Compound	System	Theory	Remark	Isotropic ⁶⁹Ga hyperfine coupling a [MHz]	Axial ⁶⁹Ga hyperfine coupling b (A∥ = a + 2b) [MHz]
gallium nitride (GaN)	vacant gallium site adjacent to a hydrogen interstitial defect, charge +1, spin 3/2, about Cs symmetry, nucleus: Ga with 4 N at 1.93 to 1.95 Å, 1.95 Å from the atom with the most spin, mean of 2 alike	DD-PBE0 on HSE06 geometries	a state with opposed spins is lower; the ground state is unsure; the isotropic part lacks core polarization	-31.6	1.03